Crystal	Symmetry	System	Theory	Maximum site-projected spin moment [μ_B]	ΔE vs. ferromagnetic start [meV per Cr atom]
CrLi₂RbO₄	I4̄2m, No. 121	spins alternating (110) planes	DFT-r2SCAN	0.968	-1.55